Simulation summary

Q: What does r2SCAN+rVV10 give for AgInMg2S4 (Cm)?
A: The theoretical density is 3.56 g/cc, the decomposition energy (negative if stable) is 51 meV per atom and the cohesive energy of the solid is 3.79 eV atom⁻¹.

Q: What does DFT-r2SCAN give for an interstitial hydrogen atom (H_i) in Al2Zn (P-3m1)?
A: The single-atom hydrogen binding energy in the host is -0.75 eV, the volume change on inserting one H atom is 3.4 Å3 and the change in total magnetic moment of the cell on adding one H atom is 0.00 μ_B.

Q: What does DFT-r2SCAN give for C3CaTa2 (P-3m1)?
A: The theoretical density is 9.70 g/cc, the decomposition energy (negative if stable) is 116 meV per atom, the cohesive energy of the solid is 7.23 eV atom⁻¹ and the density of states at the Fermi level is 0.16 per eV per atom.

Task: estimate the DFT-r2SCAN result for Hf15O32V (P1) (remark: the magnetic order is undecided).
Answer: magnetization M 0.02 μB/atom